Computed values

Br$_{6}$MnNiRb$_{2}$ [Fm$\bar{3}$m, #225] | r²SCAN+U+rVV10 | density 4.47 g/cc | ΔE vs. competing phases 35 meV atom⁻¹
Au$_{2}$BaS$_{4}$Sn [C222$_{1}$, #20] | r2SCAN | ion-clamped dielectric constant (r²SCAN) 6.70